| crystal | space group | system | theory | result |
|---|---|---|---|---|
| AuAgSn2 | P3m1 | at the lattice parameters of AuCuSn2 | DFT (r2SCAN) | mean distance to the nearest neighbour 2.706 Å; mean distance from the Ag site to its 8 nearest neighbours 2.756 Å |
| ordered In0.5Ga0.5AlO3 | Cm | uniaxial strain ε = -1% along [100] | DFT (PBE) | energy relative to the unstrained cell 0.333 meV/atom; uniaxial stress, positive in tension -0.711 GPa |
| ordered Si0.5Ge0.5 | R-3m | - | PET-OMat-S (machine-learned potential) | lowest optical phonon at the zone centre (negative if imaginary) 82.51 cm⁻¹ |
| HfNb2MoN4 | Cm | under uniaxial strain of +1.5% in the [001] direction, other dimensions fixed | DFT (PBE) | density of states within about 0.2 eV of the Fermi level 0.333 states/eV per atom; energy relative to the unstrained cell 3.795 meV/atom; uniaxial stress, positive in tension 7.704 GPa |
| TaTiRu2Co2 | Imm2 | - | DFT (PBEsol) | volume 13.5 Å³/atom |
| Sc3InAl2N6 | C2 | - | DFT (LDA) | calculated band gap 1.21 eV |
| PrFe3In2 | P6/mmm | - | DFT (PBE) | formation energy 0.05 eV/atom |
| Ti3Fe2Si3 | P63/mcm | - | DFT (PBE) | net magnetic moment 0.00 μB/atom |